Simulation summary

We ran PBEsol on Sc2LiCuO4 (R-3m) (SL with (m, n) = (1, 1)) (remark: doubtful) and found that its conduction-band effective mass is 0.95 m_0. We ran r2SCAN on Mg2CdZnO4 (P-4m2) and found that its conduction-band effective mass is 0.29 m_0. We ran r2SCAN on Fr2Ga2Bi2O (C2/m) (remark: doubtful: the gap is so narrow that the bands may be inverted) and found that its conduction-band effective mass is 0.18 m_0. We ran r2SCAN on B2Sc3N5 (R3m) (remark: doubtful) and found that its conduction-band effective mass is 1.79 m_0. We ran r2SCAN on AgLiCdO2 (C2/m) and found that its conduction-band effective mass is 0.16 m_0. When CaMgHf2O6 (Imm2) is calculated with LDA, the conduction-band effective mass is 0.61 m_0. When FrInSe2 (R-3m) is calculated with r2SCAN, the conduction-band effective mass is 0.14 m_0. We ran PBEsol on CsNaI2 (P4/nmm) (remark: doubtful: two programs disagree under PBEsol) and found that its conduction-band effective mass is 0.32 m_0. We ran PBEsol on K2NaP (F-43m) and found that its conduction-band effective mass is 0.14 m_0. When ZrSi4C5 (P3m1) is calculated with PBEsol, the conduction-band effective mass is 0.70 m_0. We ran r2SCAN on Sc2MoO6 (I-42m) and found that its conduction-band effective mass is 2.55 m_0. We ran PBEsol on LaBiO2Br2 (P4mm) and found that its conduction-band effective mass is 0.25 m_0. When Au2CdSnS4 (I-42m) is calculated with HSE06, the conduction-band effective mass is 0.06 m_0. When ScSb3Se4S2 (Pm) is calculated with LDA, the conduction-band effective mass is 0.28 m_0. When CdIn2GeO6 (R-3) is calculated with SCAN, the conduction-band effective mass is 0.19 m_0. When TiAs2O6Br2 (P-3) is calculated with HSE06+D3(BJ), the conduction-band effective mass is 1.16 m_0. When Hf2Sn3S4Se6 (P3m1) is calculated with rVV10, the conduction-band effective mass is 0.55 m_0. We ran LDA on Li2CaCl2Br2 (Cmmm) and found that its conduction-band effective mass is 0.43 m_0. When ScSb3Se4TeS (Pm) is calculated with r²SCAN+D3(BJ), the conduction-band effective mass is 0.45 m_0. We ran r2SCAN on InGa5P3As3 (P3m1) and found that its conduction-band effective mass is 0.15 m_0. We ran r2SCAN on Cs5AuSOSe (P4mm) and found that its conduction-band effective mass is 0.50 m_0. When CaSn2Te3 (P-3m1) is calculated with r²SCAN+SOC, the conduction-band effective mass is 0.12 m_0. When Ag3LuBr6 (R3) is calculated with r2SCAN, the conduction-band effective mass is 0.28 m_0. We ran r2SCAN on K2TiBr4Cl2 (I4/mmm) (remark: doubtful) and found that its conduction-band effective mass is 2.04 m_0. When BaRaTe6 (P-4) is calculated with mBEEF, the conduction-band effective mass is 0.60 m_0. We ran MS-B86bl on RbKSe (P4_2/mmc) and found that its conduction-band effective mass is 0.36 m_0. When Rb2TeS2F4 (C2/m) is calculated with PBEsol, the conduction-band effective mass is 1.09 m_0. When SnPb4S2Se3 (Imm2) is calculated with HSE06 (remark: doubtful), the conduction-band effective mass is 0.14 m_0. When Ba4ZnO5 (I4) is calculated with r2SCAN, the conduction-band effective mass is 0.42 m_0. When NaK3ZrSe4 (P-43m) is calculated with mBJ, the conduction-band effective mass is 4.19 m_0. We ran HSE06 on CaAgAsO4 (I-4) and found that its conduction-band effective mass is 0.50 m_0. When LuScNb2O8 (I-4m2) is calculated with PBEsol, the conduction-band effective mass is 1.03 m_0.